Calculations on Fd-3m Si(111) covered by R-3m Th3N4(0001) with r2SCAN+rVV10 yield a work of separation of 2.67 J/m², a shortest distance across of 1.75 Å and an interface dipole of -0.928 eV.

With r2SCAN+rVV10 with HSE06 band edges, we obtain for I4/mmm CaO2(001) on F-43m CdTe(100) a valence offset (film less substrate) of -1.68 eV and a conduction offset (film less substrate) of 2.14 eV.

With r2SCAN+rVV10, we obtain for 4H SiC(10-10) covered by I4/mmm Sr4As2O(001) a work of separation of 1.47 J/m², a shortest distance across of 2.47 Å and an interface dipole of -1.62 eV.

With r2SCAN+rVV10 with HSE06 band edges, we obtain for a P63/mmc C(0001) contact to P63/mmc GaSe(0001) (remark: this method failed a lab check: a barrier's change between two metals on one substrate) an electron barrier of 0.904 eV and a hole barrier of 0.889 eV.